Calculated properties

[r2SCAN] tetragonal ThIr2B2 [#139]: magnetic moment = 0.00 μB per atom
[r2SCAN] tetragonal CeCoSi [#129], non-spin-polarized: density = 7.08 g/cm³, cohesive energy = 5.01 eV/atom, states at Fermi level = 2.41 per eV per atom
[r2SCAN+D4] Bi6O13 [Imm2]: density = 7.73 g/cm³, energy above competing phases = 156 meV/atom
[r2SCAN] cubic ThMgNi4 [#216]: magnetic moment = 0.00 μB per atom
[DD-r2SCANH with spin-orbit coupling] PbFCl-type BaBrF: excess of the least direct gap over the band gap by DD-r2SCANH = 0.00 eV
[r2SCAN] triclinic WMoO4 [#2]: magnetic moment = 0.00 μB per atom
[r2SCAN] Cu2ZnO3 [F222]: magnetic moment = 0.00 μB per atom
[r2SCAN+U] orthorhombic MnCrGeO6 [#33]: computed band gap = 0.22 eV
[r2SCAN+U] Rb6V11O28 [P1] (remark: the magnetic order is undecided): largest atomic moment = 1.40 μB, magnetisation = 0.08 T
[HSE06] Li2TiGeO5 [P4/nmm]: computed band gap = 5.56 eV
[r2SCAN] tetragonal Ag2ZnGaS4 [#82]: formation energy = -0.52 eV per atom
[r2SCAN] monoclinic YS2 [#14]: volume = 20.2 Å³ per atom